DFT results

Compound	Space group	Method	Result
delafossite CuScO2	R-3m	r2SCAN+U	density 4.57 g/cm³; energy above competing phases 3 meV/atom
K$_2$CdSiO$_4$	#29	r2SCAN+rVV10	density 3.80 g/cm³; cohesive energy 4.68 eV/atom
Na3Re4O12	Im-3	r2SCAN meta-GGA	density 7.57 g/cm³; energy above competing phases 25 meV/atom; cohesive energy 5.41 eV/atom; states at Fermi level 0.33 per eV per atom
SrTi$_2$O$_5$	#5	r2SCAN meta-GGA	density 4.67 g/cm³; energy above competing phases 34 meV/atom; cohesive energy 6.54 eV/atom